Computed values

methylated amorphous SiO2 (a model of SiOCH), with 2.8 Si-CH3 and 1.4 OH per nm², dicarbonyl(cyclopentadienyl)(ethyl)ruthenium adsorbed on a full inhibitor layer of acetic acid (bound by AcOH + OH* → C2H3O2* + H2O; 0.7 per nm²), 1.45 nm² cell, gas at 10 Pa; transition-state theory on rev-vdW-DF2//r²SCAN+rVV10 (remark: not checked against measurements; one patch of a glass that a learned potential made; the slab may have a lower form; with estimated vibrations); common logarithm of the fraction of sites occupied by the intact molecule at equilibrium at 250 °C, disregarding reactions: -9.7
clean (110) facet of W, HfI4 adsorbed on a full inhibitor layer of bis(dimethylamino)dimethylsilane (bound by SiMe2(NMe2)2 → SiC4H12N* + C2H6N*; 1.3 per nm²), lateral cell area 1.48 nm², under 10 Pa of gas; transition-state theory on r²SCAN+rVV10 (remark: not checked against measurements; it binds more strongly between the inhibitors; with estimated vibrations); common logarithm of the fraction of sites occupied by the intact molecule at equilibrium at 250 °C, disregarding reactions: -9.3
amorphous Si3N4 with 4.3 NH2 and 4.3 NH per nm², carrying the product of N-H* + Ru(EtCp)(dmpd) → N-Ru(EtCp)* + Hdmpd, H2 adsorbed, lateral cell area 1.16 nm², under 10 Pa of gas; transition-state theory on HSE06-D3(BJ)//r²SCAN+rVV10 (remark: not checked against measurements; includes a rearrangement of the surface; one patch of a glass that a learned potential made; the precursor's own reaction is doubtful; the reference surface relaxed to a lower form; the slab has a lower form); common logarithm of the fraction of sites occupied by the intact molecule at equilibrium at 250 °C, disregarding reactions: -8.3